First-principles data

Cu_Ir at the Σ5 (310)[001] STGB of CsCl-type IrAl, most stable site, one solute atom per 0.85 nm² | r2SCAN | r_min(Cu–Al) measured from the solute: 2.48 Å | r_min(Cu–Ir) measured from the solute: 2.54 Å | Q_Bader(Cu solute): -0.48 e | atomic volume of the Cu solute (Voronoi): 14.3 Å3